DFT results

O2 adsorbed on bare RuO2(110), coverage 0.85 per nm², intact by r2SCAN+rVV10 (remark: this method missed its lab check; the slab's magnetism is unchecked; the slab's magnetism is probably much exaggerated) => binding energy to the surface (negative if bound) -1.22 eV
HfO₂:Ba (Pca2₁, 9.38% cation-site substitution, 4.69% of O sites vacant for charge balance), stress-free, one quasi-random Hf29Ba3O61 cell by PBEsol (remark: not checked against measurements; a more distorted form of the stress-free polar phase is lower) => tr(ε∞)/3 5.06
2H-WS₂ (P63/mmc) with a substitutional Nb_W density of 3.7×10²⁰ cm⁻³ (2% of the W sublattice), bulk layered crystal, periodic array of neutral dopants, at the undoped r2SCAN+rVV10 lattice by r2SCAN on r2SCAN+rVV10 geometries (remark: not checked against measurements) => Δ(EV − EF) due to SOC for the undoped host with rigid bands at the same hole concentration p -0.001 eV
clean Ru(0001), (benzene)(1,3-cyclohexadiene)ruthenium adsorbed on a full inhibitor layer of acetic acid (bound by AcOH → C2H3O2* + ½ H2; 7.6 per nm²), 1.57 nm² cell by r2SCAN+rVV10 (remark: not checked against measurements) => ΔE_ads for the molecularly adsorbed state (negative = stable) -0.43 eV